Simulation summary

| formula | symmetry | system | experiment | theory | remark | result |
|---|---|---|---|---|---|---|
| VMo₂ | I4/mmm, no. 139 | - | - | GW (G₀W₀@PBEsol) | - | calculated band gap 0.00 eV |
| TaCu | Pm-3m | - | - | DFT (r2SCAN) | - | V/N 14.9 Å3/atom |
| ZrTaFe3Co | R3m | - | - | DFT (r2SCAN) | doubtful | calculated band gap 0.00 eV |
| Rb₄O₈ICl₃ | Imm2, no. 44 | under uniaxial strain of -2% in the [010] direction | - | DFT-PBEsol | - | calculated Eg (direct) 1.394 eV |
| Hf10In6N | P-31m | - | - | MS-B86bl | doubtful: it includes the strain energy of another functional's geometry | formation enthalpy -0.37 eV atom⁻¹ |
| Y₆FeAs₂ | P6̄2m, no. 189 | - | - | hybrid DFT (HSE06) | doubtful: it includes the strain energy of another functional's geometry | formation enthalpy -0.67 eV atom⁻¹ |
| YMnPdP₂ | I4̄m2, no. 119 | constrained to the YMnNiP₂ lattice | - | DFT-PBEsol | - | electronic density of states near the Fermi level (within about 0.2 eV) 0.522 states/eV per atom |
| Mn₄N₃ | I4/mmm, no. 139 | - | - | SevenNet-l3i5 (machine-learned potential) | - | V/N 9.6 Å3/atom |
| CoRuAl | P3m1 | - | - | DFT-PBEsol | without LO-TO splitting | highest optical phonon frequency at Γ 367 1/cm |
| RbAgSiF₆ | P312, no. 149 | - | - | SevenNet-0+D3(BJ) (machine-learned potential) | - | B0 23 GPa |
| NaSrHfBiO6 | F-43m | - | - | DFT (r2SCAN) | - | V/N 13.9 Å3/atom |
| Fr₂CuCl₅ | P4/mmm, no. 123 | - | - | DFT (r2SCAN) | - | V/N 34.4 Å3/atom |
| Cu2MnGeSe4 | Pmn21 | - | - | MACE-MPA-0 (machine-learned potential) | - | lowest Γ-point phonon frequency excluding acoustic modes (imaginary reported as negative) 36.51 1/cm |
| HgCoS₂ | P6₃/mmc, no. 194 | - | - | MACE-MPA-0 (machine-learned potential) | doubtful: it relaxed to a cell whose proportions differ from the given one's by over 8% | formation enthalpy -0.24 eV atom⁻¹ |
| Ca2ReRh3 | R-3m | - | - | SevenNet-0 (machine-learned potential) | - | V/N 18.6 Å3/atom |
| ZnGa₂SeTe₃ | P1, no. 1 | P1-ordered, unlike-pair fraction 42% | - | PET-OMAD-S (machine-learned potential) | - | energy relative to the P1 ordering with 50% unlike pairs 3.431 meV atom⁻¹ |
| CFN | I4mm, no. 107 | - | - | RPA@r2SCAN | - | formation enthalpy -0.02 eV atom⁻¹ |
| Mo₂IrCo | P4/mmm, no. 123 | - | - | DFT-PBEsol | - | θD^el 474.5 K |
| KNbO₃ | P4mm, no. 99 | strained +5.4% in shear between [110] and [001] | - | LDA (VWN) | - | calculated Eg (direct) 2.976 eV |
| C₉H₈BrNS | P1̄, no. 2 | - | - | rVV10 | - | volumetric mass density 1.772 g/cc; mean nearest-neighbor separation 1.221 Å; cell parameter a 7.395 Å; b-axis length 7.917 Å; lattice parameter c 9.437 Å; average first-shell bond length around the S site 1.671 Å |
| S | C2/c, no. 15 | at p = 2 GPa | - | rev-vdW-DF2 | - | conduction-band effective mass 0.55 mₑ |
| ZrRuCoGa | F-43m | - | - | MACE-MPA-0 (machine-learned potential) | - | B0 187 GPa |
| Y4Ir7Si6 | Im-3m | - | - | DFT (r2SCAN) | - | Hill-averaged Poisson ratio 0.243; isotropic aggregate VP 5.382 km s⁻¹; isotropic aggregate VS 3.134 km s⁻¹; θD^el 406.1 K |
| SiO₂ | I4₁/amd, no. 141 | initial structure: anatase | SiO2 (amorphous, quartz glass): static permittivity = 3.8 | DFT (r2SCAN) | - | static relative permittivity 8.9 |